Simulation summary

According to r²SCAN, brannerite-type MgV2O6 (C2/m) has a NN V–O separation of 1.65 Å and a NN Mg–O separation of 2.03 Å.
According to HSE, N_{O} in SrZr4(AsO4)6 (R-3) (at (0.01, 0.18, 0.09), Wyckoff 18f) has an ε(0/+) − Ev of 1.55 eV, an Ec − ε(0/+) of 4.85 eV, an ε(-/0) − Ev of 2.83 eV and an Ec − ε(-/0) of 3.58 eV.